First-principles data

compound  space group  system  functional  remark  N(E) within ~0.4 eV of E$_F$ [states/eV per atom]
Ta$_2$WMoSe$_8$  No. 187  substitutional P impurity at the Se site (P$_{\mathrm{Se}}$) (site 2 of 4), 1-in-32 replacement  r2SCAN+D3(BJ)  doubtful: the cells may differ in a second way, such as a distortion that only some of them made, so their differences needn't come from the stated change  0.398